compound & space group & case & functional & result \\
\hline
Cl$_6$CsMg$_2$Rb & Fm-3m & - & HSEsol+SOC & computed band gap 5.47 eV \\
Co$_2$HfV & P4/mmm & - & r2SCAN-L & net magnetic moment 0.80 μB/atom \\
CuGaV$_4$ & Cmmm & - & MACE-MPA-0 (machine-learned potential) & lowest optical phonon at the zone centre (negative if imaginary) 69.34 cm⁻¹ \\
Ga$_2$Ni$_4$ScY & P-6m2 & - & SevenNet-l3i5 (machine-learned potential) & formation energy -0.58 eV/atom \\
Cu$_3$LiTe$_4$Ti & P-43m & (111) biaxial strain, ε$_∥$ = +4.5%, ε$_⊥$ = 0 & r2SCAN & energy relative to the unstrained cell 26.50 meV/atom; mean in-plane stress, positive in tension 3.399 GPa \\
CdCu6In & P-6m2 & - & r2SCAN+D3(BJ) & computed band gap 0.00 eV \\
HfZrCS & P-6m2 & - & PET-OMAD-S (machine-learned potential) & lowest optical phonon at the zone centre (negative if imaginary) 82.10 cm⁻¹ \\
PbCdSSe & R3m & - & LDA & hole mass (harmonic mean over directions) 0.423 m_e \\